formula, case, theory, remark, Ga 2p BE shift vs. mean Ga BE of the defect-free film [eV]
amorphous In-Ga oxide (In:Ga = 3:1), "Ga atom (neighbours O at 1.81, 1.84, 1.85 and 1.92 Å; nearest metal In at 3.09 Å; 2.06 Å from the defect) at an O vacancy (charge +2; the missing O was bonded to 1 In and 2 Ga; nearest metals Ga at 2.1 Å, In at 2.3 Å, Ga at 2.8 Å, In at 3.4 Å and Ga at 3.4 Å)", r²SCAN ΔSCF, "not checked against measurements; a learned potential made the glass; includes a lasting rearrangement of the glass; without the cell's charged background, about 0.2 eV higher per unit of positive charge", 0.43